Simulation summary

According to r²SCAN, the (010) surface of GeSiN2O (space group Cc) (8.5 Å film) has an electron affinity (EA) of 3.97 eV.

At the r2SCAN+rVV10 level, Ta substituting for Sn in a sheet of SnTeS4 (1/12 substitution) shows an electron affinity (EA) of 5.30 eV.